rutile TiO2 in P42/mnm, interstitial H, charge 0, spin 1/2, about C1 symmetry, nucleus: Ti with 6 O at 1.91 to 2.00 Å, 3.5 Å from the atom with the most spin by HSE06 hybrid DFT (remark: not checked against measurements; the sign means little, as η is near 1) -> quadrupole coupling constant eQV_zz/h for titanium-47 -13.0 MHz, nuclear quadrupole coupling asymmetry η 0.96